Simulation summary

At the LDA level, a (010)-oriented film of Zr2PtGe (zirconium platinum germanide) (about 8 Å thick, orientation given in the ordered crystal's axes, with gold in place of the outermost platinum) shows a density of electronic states g(E) within roughly 0.2 eV on either side of the Fermi level of 0.872 states/eV per atom. At the PET-OMAD-S (machine-learned potential) level, Ca_Sr in Sr2Pd3GaGe4 (strontium palladium gallium germanide) [C222, No. 21] (site fraction 1/6) shows a substitution energy E_sub of 0.08 eV. According to r²SCAN, a (001) slab of SnGe2 (tin germanide) [I41/amd, No. 141] (H-passivated thin film, t = 13.5 Å) has a surface formation energy with respect to the bulk and H2 molecules of 0.502 J/m². According to HSE, Si_As (site 1 of 3) in As3BrO6Pb2 [P21/m, No. 11] (site fraction 1/12) has a theoretical largest eigenvalue gap in the neighborhood of the Fermi level of 1.701 eV, a theoretical E_gap (HOMO-LUMO) of 1.635 eV and a net spin magnetic moment per cell of 1 Bohr magnetons. According to PET-OMat-S (machine-learned potential), a neutral Li interstitial in Tl2SnO3 [Pnma] (48-atom cell, from the pure elements) has a formation enthalpy of -1.07 eV. According to optB88-vdW, a (10-10)-oriented film of LaRuZn intermetallic (≈12-Å-thick layer, indices in the ordered crystal's lattice basis) has an electron work function of 3.10 eV. At the EV93 level, Li_Pd (site 1 of 2) in Fe5PtPd4 intermetallic [P4/mmm, No. 123] (dopant: Li, 12.5%) shows a density of electronic states g(E) within roughly 0.4 eV on either side of the Fermi level of 0.695 states/eV per atom, a spin polarization P close to the Fermi level of -58.00 %, a net spin magnetic moment per cell of 32.09 Bohr magnetons and a maximum local spin moment of 2.982 Bohr magnetons. At the MS0 level, Br_Se (site 2 of 2) in NbSe2 (niobium selenide) [P63/mmc, No. 194] (site fraction 1/32) (remark: doubtful: the cells may differ in a second way, such as a distortion that only some of them made, so their differences needn't come from the stated change) shows a density of electronic states g(E) within roughly 0.4 eV on either side of the Fermi level of 0.528 states/eV per atom. At the r²SCAN level, Ti5Sn intermetallic [Cmmm, No. 65] shows an a of 4.059 Å, a cell length b of 13.17 Å, a cell length c of 3.994 Å, a ρ of 5.569 g/cc, a mean NN distance of 2.847 Å and a smallest interatomic separation of 2.847 Å. At the r²SCAN+D3(BJ)-ATM level, Zr_Nb in orthorhombic KNbO3 (site fraction 1/8) shows a substitution energy E_sub of 0.50 eV. At the AM05 level, Pt substituting for Li (site 1 of 3) in Li7TaO6 [R3] (1 in 28) shows a theoretical E_gap (HOMO-LUMO) of 0.631 eV. At the GGA-PBEsol level, a (11-20) slab of Y2NiAs2 (yttrium nickel arsenide) [P63/mmc, No. 194] (film thickness 4.0 Å) shows an EA of 3.69 eV. According to SevenNet-l3i5 (machine-learned potential), the (10-10) surface of LaRhSn [P-62m] (6.4 Å film) has a surface formation energy of 0.72 J/m². According to LDA, neutral V_Ga (site 3 of 4) in As4Ga4InN [Cm, No. 8] (calculated in a cell of 30 atoms) (remark: doubtful) has a net spin magnetic moment per cell of 0.409 Bohr magnetons and a maximum local spin moment of 0.079 Bohr magnetons. At the SG4 level, ordered Mo3Sb0.5As0.5 [Pm-3, No. 200] shows a bulk modulus B of 247 GPa. At the GGA-PBEsol level, Pt substituting for Al in NiAl2O4 [I41/amd] (1 in 8) shows a density of electronic states g(E) within roughly 0.4 eV on either side of the Fermi level of 0.390 states/eV per atom, a spin polarization P close to the Fermi level of -99.78 %, a net spin magnetic moment per cell of 7 Bohr magnetons and a maximum local spin moment of 1.448 Bohr magnetons. At the HISS level, Cr_Cu in α-CuI2O6 (site fraction 1/4) shows a theoretical E_gap (HOMO-LUMO) of 0.944 eV, a net spin magnetic moment per cell of 5 Bohr magnetons and a maximum local spin moment of 2.615 Bohr magnetons. At the r²SCAN level, the (100) surface of Y5SiSe5 [C2/m] (18.2 Å film) shows an electron work function of 3.29 eV. At the r²SCAN+SOC level, neutral V_Pt (next to 4 Pd, 6 Pt and 2 Zn) in Pt5Pd2Zn intermetallic [C2/m, No. 12] (32-site supercell, all Δμ = 0 relative to the elemental phases) (remark: doubtful: it includes the strain energy of another functional's geometry) shows a formation enthalpy of 1.40 eV. According to r²SCAN, CuAl2Se4 [P-42m] has an a of 5.295 Å and a cell length c of 5.839 Å. According to GGA-PBEsol, a (100) slab of TaW5 intermetallic [C2/m, No. 12] (film thickness 14.3 Å) (remark: doubtful) has a density of electronic states g(E) within roughly 0.2 eV on either side of the Fermi level of 0.674 states/eV per atom. At the GGA-PBEsol level, Ba8Au2P2TeSeS2 [Pm] shows an excess enthalpy over a mechanical mixture of Pm Ba4AuPSeS and Pm Ba4AuPTeS of -9.655 meV atom⁻¹. According to HSE06+D3(BJ), Te substituting for S (site 2 of 2) in TaS2 [R-3m] (1 in 16) has a substitution energy E_sub of 1.48 eV. According to HSE, a (010) slab of NbVO5 (niobium vanadium oxide) [P21/m, No. 11] (film thickness 5.5 Å) has an E_vac − E_VBM of 8.30 eV.